Compound	Symmetry	Case	Theory	Remark	Result
BaSiF6	Fm-3m	(110) surface, 15.1 Å film	PBEsol	-	surface energy σ 0.49 J/m^2
In3Se2(1 0 0) surface	Fdd2	thickness t = 9.1 Å	PBEsol	-	density of electronic states g(E) within roughly 0.2 eV on either side of the Fermi level 0.369 states/eV per atom
TiNbAu	P4/nmm	-	PBEsol+DMFT	-	largest long-lived d-shell local moment in the paramagnetic state 0.124 Bohr magnetons; instantaneous d-shell moment (maximum over sites) 1.751 Bohr magnetons; mass enhancement factor 1.144
TiIr2Al	I4/mmm	-	HSE06	-	density of electronic states g(E) within roughly 0.4 eV on either side of the Fermi level 0.183 states/eV per atom
Ca5MnSe6	C2/m	As substituting for Se (site 2 of 2), 1 in 18	N12	-	total spin magnetic moment of the cell 14 Bohr magnetons; max. atomic spin moment ms 4.286 Bohr magnetons
Sr4HgPb2	R-3m	In substituting for Pb, 1 in 8	MS1	-	calculated E_LUMO − E_HOMO 0.000 eV
Ca2MnBr6	C2/m	two-dimensional (2D) nanosheet, 1 monolayer	r2SCAN+rVV10	-	formation energy -2.09 eV/atom
ScMo2Al4	I4/mmm	-	LAK	-	density of electronic states g(E) within roughly 0.4 eV on either side of the Fermi level 0.434 states/eV per atom
BaAgSF(1 0 0) surface	P4/nmm	thickness t = 8.4 Å	AM05	-	electron affinity χ 2.09 eV
Ga5AlP5Sb	Pmm2	Te_P (site 2 of 5), 1-in-20 replacement	r2SCAN	-	calculated width of the largest electronic gap close to EF 0.939 eV; calculated E_LUMO − E_HOMO 0.000 eV
Pd7Cu3	C2/m	Vac_Cu^0 (next to 2 Cu and 10 Pd), 30 atoms per supercell	PBEsol	-	density of electronic states g(E) within roughly 0.4 eV on either side of the Fermi level 1.082 states/eV per atom
Zr2TiSn2Se10	C2/m	-	rVV10	-	calculated band gap 0.00 eV
Sr8BiSb2AsBr4	Pm	-	PBEsol	-	effective mass of electrons 0.20 m₀
LaNiPt3Ga6	P-6m2	-	LDA	doubtful: it includes the strain energy of another functional's geometry	energy of mixing ΔE_mix (reference states: LaPt4Ga6 and LaNi4Ga6, both in space group P-6m2) -3.652 meV per atom
Cs2BaCd2Se4	C2/m	Sb_Se (3-fold site), 1-in-12 replacement	PBEsol	-	calculated width of the largest electronic gap close to EF 1.245 eV; calculated E_LUMO − E_HOMO 0.133 eV
HfNi4Au	F-43m	Au_Ni^0, 24-atom simulation cell, with respect to the elemental phases	LDA	doubtful: it includes the strain energy of another functional's geometry	defect formation energy 0.31 eV